Simulation summary

LaCu3In2 (space group Cmmm, no. 65) was studied in r²SCAN, where its average Bader volume of La equals 23.2 Å^3, its average Bader volume of Cu equals 15.8 Å^3 and its average Bader volume of In equals 22.5 Å^3.